Calculated properties

Compound & Symmetry & Case & Theory & Remark & Defect formation energy [eV] \\
\hline
MoP & Amm2 & neutral Mo interstitial, under +2% of biaxial strain in the (10-10) plane, 32-atom cell, P-rich & DFT-LDA & doubtful: it includes the strain energy of another functional's geometry & 7.02 \\